Computed values

MgZnSn₂As₄ (I4̄)
functional: r²SCAN+rVV10
isochoric specific heat at 298 K: 0.298 J/(g K)

HoScS₃ (Pnma)
functional: r2SCAN
isochoric specific heat at 298 K: 0.371 J/(g K)

hexagonal lithium phosphide
functional: r2SCAN
isochoric specific heat at 298 K: 1.59 J/(g K)

KSmS₂ (R3̄m)
functional: r²SCAN+rVV10
isochoric specific heat at 298 K: 0.370 J/(g K)

YPaSe₄ (C2/m)
functional: r²SCAN+rVV10
isochoric specific heat at 298 K: 0.226 J/(g K)

BaCaFeN2 (C2/m)
functional: r2SCAN
isochoric specific heat at 298 K: 0.403 J/(g K)

magnesium iodate (P2₁)
functional: r2SCAN
isochoric specific heat at 298 K: 0.456 J/(g K)

SbB₃O₆ (C2)
functional: r2SCAN
isochoric specific heat at 298 K: 0.557 J/(g K)